formula & case & functional & remark & +4/+3 transition energy with respect to the valence-band top of monoclinic HfO$_2$ [eV] \\
\hline
interstitial Hf near the interface of monoclinic HfO2(001) on amorphous SiO2 & 1.1 Å into the amorphous SiO2 from interface 2, bonded to 5 O at charge +4, bonded to 6 O at charge -2 & TASK & one site in one model; a metastable level in HSE06; includes a wider rearrangement of the stack; the defect moves or rebonds away from this site; not converged with the cell's size; the same calculation in HSE06 missed its lab check & 4.28 \\